Task: estimate the r²SCAN+rVV10 result for polar orthorhombic (Pca2_1) ZrO₂, Al on 3.12% of cation sites, Sc on 3.12% of cation sites, compensating O vacancies on 1.56% of O sites (relaxed lattice parameters and positions (zero stress), one Zr₃₀AlScO₆₃ SQS, no configurational averaging).
Answer: cell volume normalised by the number of cation sites 33.70 Å3 and mean polar displacement of the anions from their fluorite sites 0.260 Å